First-principles data

tetragonal copper indium telluride [I$\bar{4}$2d], +2.25% biaxial strain in the (110) plane by PET-MAD-S 1.6 (machine-learned potential) → strain energy E$_{s}$ 8.269 meV/atom, average in-plane normal stress (+ tensile, − compressive) 1.876 GPa
Ca4SnPbO8 [P2/m], -3% biaxial strain in the (100) plane, other dimensions held by DFT-PBE → strain energy E$_{s}$ 22.99 meV/atom, average in-plane normal stress (+ tensile, − compressive) -9.037 GPa
monoclinic LiSbS$_{2}$ [C2/c], +1.6% uniaxial strain along [010], other dimensions held by DFT (LDA) (remark: doubtful) → strain energy E$_{s}$ 1.513 meV/atom, uniaxial normal stress (compression negative) 1.367 GPa
SnGe2Si2 [Cm], +1% biaxial strain in the (001) plane by DFT-r2SCAN → strain energy E$_{s}$ 2.090 meV/atom, average in-plane normal stress (+ tensile, − compressive) 1.462 GPa